Crystal & Symmetry & Case & Method & Remark & Elastic strain energy [meV per atom] \\
\hline
Ni$_2$In$_3$ & #164 & (11-20) in-plane biaxial strain of +2% & r²SCAN+rVV10 & doubtful & 8.150 \\